Calculated properties

Q: What does PBEsol give for the orthorhombic WRuO4(010) surface in Cmmm, orthorhombic (film thickness 6.8 Å)?
A: The density of states within about 0.2 eV of the Fermi level is 0.549 states/eV per atom.

Task: estimate the LDA result for tetragonal iron telluride in P4/nmm, tetragonal.
Answer: density of states within about 0.2 eV of the Fermi level 0.784 states/eV per atom, mean Fermi velocity 2.983 10⁵ m/s, spin polarisation near the Fermi level 1.05 % and largest spin moment on one atom 2.064 μB
Experiment gives it an ordered moment of 2 μB (for Fe, approximate value, slight excess Fe, neutron diffraction).

Q: What does PBEsol give for the trigonal NbAlN2(11-20) surface in P-3m1, trigonal (film thickness 5.8 Å)?
A: The density of states within about 0.2 eV of the Fermi level is 0.271 states/eV per atom.

Q: What does rev-vdW-DF2 give for a sheet of HfSeTe in P3m1 (1 layer)?
A: The density of states within about 0.2 eV of the Fermi level is 0.162 states/eV per atom.

Q: What does PBE give for the (110) surface of CoPdGeSi in P4mm (4.6 Å film)?
A: The density of states within about 0.2 eV of the Fermi level is 0.857 states/eV per atom.

Task: estimate the PBE result for the (11-20) surface of WSiC2 in P63mc (7.7 Å film).
Answer: density of states within about 0.2 eV of the Fermi level 0.480 states/eV per atom

Task: estimate the PBE result for AuPdZn2 in Fm-3m.
Answer: density of states within about 0.2 eV of the Fermi level 0.319 states/eV per atom and mean Fermi velocity 11.25 10⁵ m/s

Q: What does PBEsol give for a (010)-oriented slab of CoNiSi2 (around 12 Å in thickness, indices relative to the ordered structure's axes, outermost Co exchanged for Pt)?
A: The density of states within about 0.2 eV of the Fermi level is 0.408 states/eV per atom.

Q: What does PBE give for MoNi4 in I4/m?
A: The density of states within about 0.2 eV of the Fermi level is 1.066 states/eV per atom.

Q: What does PBEsol give for the (100) surface of TiMo5 in P2/m (5.5 Å film)?
A: The density of states within about 0.2 eV of the Fermi level is 1.185 states/eV per atom.

Q: What does rev-vdW-DF2 give for a sheet of HfSnSe4 in P2/m (2 layers)?
A: The density of states within about 0.2 eV of the Fermi level is 0.257 states/eV per atom.

Task: estimate the PBE result for the L11 PtPd(11-20) surface (film thickness 5.5 Å).
Answer: density of states within about 0.2 eV of the Fermi level 1.853 states/eV per atom

Task: estimate the PBE result for the (010) surface of Pt2GeSi in P21/m (3.7 Å film).
Answer: density of states within about 0.2 eV of the Fermi level 0.633 states/eV per atom

Task: estimate the PBE result for the orthorhombic nickel monosilicide(110) surface in Pnma, orthorhombic (film thickness 8.4 Å).
Answer: density of states within about 0.2 eV of the Fermi level 0.342 states/eV per atom

Task: estimate the PBE result for the L10 AuCu(110) surface in P4/mmm, tetragonal (film thickness 6.1 Å).
Answer: density of states within about 0.2 eV of the Fermi level 0.317 states/eV per atom

Q: What does PBEsol give for orthorhombic TaNb in Cmmm, orthorhombic?
A: The density of states within about 0.2 eV of the Fermi level is 1.371 states/eV per atom and the mean Fermi velocity is 5.404 10⁵ m/s.

Q: What does r2SCAN give for a sheet of WTe2 in Pmn21 (1 layer) (remark: doubtful: the k-mesh, or the interpolation on it, may be too coarse)?
A: The density of states within about 0.2 eV of the Fermi level is 0.148 states/eV per atom.

Task: estimate the PBE result for the cubic Al3Ag(111) surface in Pm-3m, cubic (film thickness 9.4 Å) (remark: doubtful).
Answer: density of states within about 0.2 eV of the Fermi level 0.355 states/eV per atom

Q: What does r2SCAN+rVV10 give for the marcasite-type nickel diantimonide(010) surface (film thickness 12.5 Å)?
A: The density of states within about 0.2 eV of the Fermi level is 0.501 states/eV per atom.

Q: What does PBEsol give for a (110)-oriented slab of Al2Cu (approx. thickness 8 Å, In instead of the outermost Al) (remark: doubtful)?
A: The density of states within about 0.2 eV of the Fermi level is 0.435 states/eV per atom.

Q: What does LDA give for L11 NiCu in R-3m?
A: The density of states within about 0.2 eV of the Fermi level is 0.836 states/eV per atom and the mean Fermi velocity is 3.556 10⁵ m/s.

Task: estimate the r2SCAN result for the (100) surface of NiFe in C2/m (8.1 Å film).
Answer: density of states within about 0.2 eV of the Fermi level 0.872 states/eV per atom, spin polarisation near the Fermi level -65.61 % and largest spin moment on one atom 3.033 μB

Q: What does PBEsol give for a 2D form of hexagonal NbSe2 (niobium diselenide) in P6_3/mmc, hexagonal (4L)?
A: The density of states within about 0.2 eV of the Fermi level is 0.899 states/eV per atom.

Q: What does WC give for a (11-20)-oriented slab of MoB2 (molybdenum diboride) (around 11 Å in thickness)?
A: The density of states within about 0.2 eV of the Fermi level is 0.504 states/eV per atom.